Task: estimate the r2SCAN+rVV10 result for Sr3MnO [Pm-3m].
Answer: formation energy -1.03 eV per atom

Task: estimate the LDA result for vanadium monosulfide [Pnma, no. 62] (uniaxial strain ∥ [100]: +0.8%).
Answer: computed band gap 0.00 eV

Q: What does GGA-PBEsol give for a free-standing 2D crystal of H2CoO2 (parallel magnetic moments)?
A: The net magnetic moment is 0.60 μB per atom.

Q: What does HSE give for BaMoS4 [I41/a, no. 88]?
A: The formation energy is -1.04 eV per atom.

Task: estimate the GGA-PBEsol result for In2CF2 [P-3m1, no. 164].
Answer: lowest optical phonon at the zone centre (negative if imaginary) 112.1 cm⁻¹

Task: estimate the LDA result for a sheet of SnSe (+6% biaxial strain in its plane).
Answer: electron affinity 4.02 eV

Q: What does GGA-PBEsol give for BaCr3O4 [Cmmm] (on the lattice of BaMn3O4)?
A: The density of states within about 0.2 eV of the Fermi level is 0.741 states/eV per atom, the spin polarisation near the Fermi level is 61.54 % and the largest spin moment on one atom is 3.120 μB.

Q: What does HSE give for LiLa2AgO2S2 [P-4m2, no. 115]?
A: The formation energy is -2.41 eV per atom.

Task: estimate the r²SCAN result for Sr3MoSe6 [C2/m, no. 12].
Answer: mean distance from the Se site to its first shell of neighbours 2.548 Å

Q: What does AM05 give for LiLuO2 [I41/amd, no. 141] (biaxially strained by +0.75% in the (110) plane)?
A: The mean electron effective mass is 0.42 electron masses.

Q: What does MACE-MPA-0 (machine-learned potential) give for CuB2GeO6 [R-3, no. 148]?
A: The elastic constant C11 is 322.5 GPa, the elastic constant C12 is 141.5 GPa, the elastic constant C13 is 74.21 GPa, the elastic constant C33 is 223.6 GPa and the elastic constant C44 is -3.80 GPa.

Q: What does r²SCAN give for In4SnSe8 [R3m] (+1.5% uniaxial strain along [1-100])?
A: The energy relative to the unstrained cell is 0.652 meV/atom and the uniaxial stress, positive in tension is 0.513 GPa.